First-principles data

Task: estimate the hybrid DFT (HSE06) result for Ag3Cl8CoNa3 (R-3m).
Answer: sizes of the largest moments within atomic spheres (Co) 2.71 μB

Task: estimate the hybrid DFT (HSE06) result for La3Tc2O10 (C2/m).
Answer: sizes of the largest moments within atomic spheres (Tc) 0.22 μB

Q: What does hybrid DFT (HSE06) give for Cu3O6Pd (P2/m)?
A: The sizes of the largest moments within atomic spheres (Cu) is 1.11 μB and the sizes of the largest moments within atomic spheres (O) is 0.25 μB.

Q: What does hybrid DFT (HSE06) give for LaMn5O13Sr4 (Pm)?
A: The sizes of the largest moments within atomic spheres (Mn) is 3.23 μB.